Simulation summary

Within r²SCAN+rVV10, MoO2Cl2 adsorbed on a full inhibitor layer of 3-hexyne (bound by hexyne → C6H9* + ½ H2; 3.3 per nm²), less one molecule per cell, on bare Mo(110) surface (1.54 nm² periodic slab model) is found to have a shortest O–Mo distance between the molecule and the surface (O in the molecule, Mo in the surface) of 2.07 Å, a shortest Mo_mol···Mo_surf contact of 2.68 Å, a precursor Mo height above the top non-hydrogen atom of the undisturbed layer of -1.8 Å and a net Bader charge on the adsorbed molecule of -2.28 e.